Calculated properties

| Crystal | Space group | System | Functional | Remark | Substitution energy [eV] |
|---|---|---|---|---|---|
| Bi2Se3O10 | C2/c | In substituting for Se (4-fold site), 1 in 6 | MS1 | doubtful: it includes the strain energy of another functional's geometry | 1.63 |
| arsenic triselenide | C2/m, no. 12 | substitutional Rh impurity at the As site (6-fold site), 1 out of 12 | rVV10 | - | -0.76 |
| Hf4NiSi | I422 | Au substituting for Ni, 1 in 4 | BEEF-vdW | doubtful: it includes the strain energy of another functional's geometry | 0.42 |
| GaAlS3 | R32, no. 155 | substitutional Sb impurity at the S site (site 1 of 2), 1 out of 24 | AM05 | doubtful: it includes the strain energy of another functional's geometry | 2.98 |
| ordered BaMg0.75Zn0.25 | P4/mmm, no. 123 | substitutional Ga impurity at the Zn site, 1 out of 4 | DFT-r2SCAN | - | -0.49 |
| pyrite-type tin dioxide | - | substitutional Zn impurity at the Sn site, 1 out of 16 | DFT-HSE06 | doubtful: it includes the strain energy of another functional's geometry | 5.95 |
| tantalum nitride | P-62m, no. 189 | substitutional Na impurity at the Ta site (6-fold site), 1 out of 18 | PET-OMat-S (machine-learned potential) | - | 2.50 |
| zinc diarsenide | P43212, no. 96 | substitutional In impurity at the Zn site, 1 out of 16 | DFT-r2SCAN | - | 0.85 |
| Li2LaYTe4 | P2/m, no. 10 | substitutional Zn impurity at the Li site (site 2 of 2), 1 out of 8 | DFT-HSE06 | - | 2.42 |
| calcium tungstate | I41/a, no. 88 | substitutional Sn impurity at the Ca site, 1 out of 8 | DFT-PBEsol | - | 5.03 |
| ordered Ga0.75Al0.25As0.25Sb0.75 | Pmm2, no. 25 | substitutional Si impurity at the Ga site (next to 4 Sb), 1 out of 12 | DFT-r2SCAN | - | 1.60 |
| Sc5SiS4 | I4/m, no. 87 | substitutional Ni impurity at the Si site, 1 out of 4 | DFT-HSE06 | doubtful: it includes the strain energy of another functional's geometry | 1.00 |
| YNpSb2 | P4/mmm | Nb substituting for Np, 1 in 8 | MACE-MPA-0 (machine-learned potential) | - | 0.97 |
| ordered In0.1Al0.9Sb | P1, no. 1 | substitutional Mg impurity at the Al site (site 9 of 9), 1 out of 18 | DFT-HSE06 | - | 0.67 |
| Ga2Al4N3P3 | Cm | Cd substituting for Ga (4-fold site), 1 in 4 | DFT-HSE06 | doubtful: it includes the strain energy of another functional's geometry | 1.95 |
| Ag2InSnTe4 | I-42m, no. 121 | substitutional Ti impurity at the Sn site, 1 out of 4 | MACE-MPA-0 (machine-learned potential) | - | -0.90 |
| Pd3S | Cmcm, no. 63 | substitutional Bi impurity at the Pd site (9-fold site), 1 out of 24 | PET-OMat-S (machine-learned potential) | - | 0.43 |
| Mg2Cd4SeTe5 | Pmm2, no. 25 | substitutional Au impurity at the Mg site (site 2 of 2), 1 out of 4 | DFT-r2SCAN | - | 2.86 |
| Zr2Ti3NbN6 | P3m1 | Bi substituting for Zr (site 1 of 2), 1 in 8 | DFT-HSE06 | - | 8.22 |
| InSnBr3 | R3c, no. 161 | substitutional Cd impurity at the In site, 1 out of 6 | DFT (LDA) | doubtful: it includes the strain energy of another functional's geometry | 1.23 |
| Ag2SnSe3 | Fdd2, no. 43 | substitutional Na impurity at the Ag site (site 1 of 3), 1 out of 8 | MS-PBEl | doubtful: it includes the strain energy of another functional's geometry | -1.85 |
| ordered Hg0.4Zn0.6Se0.6Te0.4 | Cm, no. 8 | substitutional Fe impurity at the Zn site (site 1 of 3), 1 out of 9 | PET-OMat-S+D3(BJ) (machine-learned potential) | - | 1.35 |
| MgYCu | C2/m | Sn substituting for Mg, 1 in 12 | DFT-PBEsol | - | -1.15 |
| RbSnSe2S | P-1, no. 2 | substitutional Cl impurity at the Se site (5-fold site), 1 out of 12 | DFT-PBEsol | - | -0.29 |
| Ba2MgMoO6 | Fm-3m | Ca substituting for Mg, 1 in 4 | DFT-r2SCAN | - | -0.02 |
| ordered Sr0.5Ca0.5Bi3 | P4/mmm, no. 123 | substitutional La impurity at the Sr site, 1 out of 4 | DFT-PBEsol | doubtful | -0.40 |
| Fe3Co4NiB4 | Cmm2, no. 35 | substitutional Zn impurity at the Fe site (next to 4 B, 8 Co, 1 Fe and 2 Ni), 1 out of 9 | PET-OMat-S (machine-learned potential) | - | 0.79 |
| wurtz-stannite Cu2HgSiS4 | - | substitutional vanadium impurity at the Si site, 1 out of 4 | BEEF-vdW | doubtful: it includes the strain energy of another functional's geometry | -0.22 |
| Zr2MoRh | P4/mmm, no. 123 | substitutional W impurity at the Mo site, 1 out of 8 | r2SCAN+SOC | doubtful: it includes the strain energy of another functional's geometry | 0.40 |
| ordered Sn0.5Si3Ge1.5C2 | P1, no. 1 | substitutional Al impurity at the Si site (site 1 of 6), 1 out of 18 | DFT (LDA) | doubtful: it includes the strain energy of another functional's geometry | -1.56 |
| CuCNS | P63mc, no. 186 | substitutional B impurity at the Cu site, 1 out of 8 | DFT-r2SCAN | - | 3.93 |
| chalcopyrite magnesium silicon arsenide | - | substitutional Lu impurity at the Mg site, 1 out of 16 | optB88-vdW | doubtful: it includes the strain energy of another functional's geometry | 0.77 |